Simulation summary

germanium (Ge), gallium–nitrogen defect pair (GaGe–NGe), at the measured lattice, charge -1, spin 1/2, about C3v symmetry, nucleus: Ge with 4 Ge at 2.45 to 2.46 Å, 8.27 Å from the atom with the most spin, mean of 6 alike by PBEsol on HSE06 geometries (remark: the cell is far too small for this state; sensitive to the k-mesh) → spin density integrated over the atom's Voronoi cell 0.009 electrons
monoclinic hafnium oxide, magnesium–niobium defect pair (MgHf–NbHf), charge -2, spin 1/2, about C1 symmetry, nucleus: Hf with 7 O at 2.06 to 2.27 Å, 3.28 Å from the atom with the most spin by PBEsol on HSE06 geometries → spin density integrated over the atom's Voronoi cell 0.001 electrons
gallium phosphide (GaP), substitutional germanium on the phosphorus site (GeP), charge 0, spin 1/2, about C1 symmetry, nucleus: Ge with 4 Ga at 2.38 to 2.52 Å, part of the defect and with the most spin by PBEsol on HSE06 geometries (remark: sensitive to the k-mesh) → spin density integrated over the atom's Voronoi cell 0.162 electrons
α-quartz silica, sulfur–vacancy defect pair (SO–VSi), charge -1, spin 1/2, about C1 symmetry, nucleus: Si with 4 O at 1.62 to 1.83 Å and 1 S at 2.26 Å, 2.26 Å from the atom with the most spin by PBEsol on HSE06 geometries (remark: this charge is never the stable one) → spin density integrated over the atom's Voronoi cell 0.017 electrons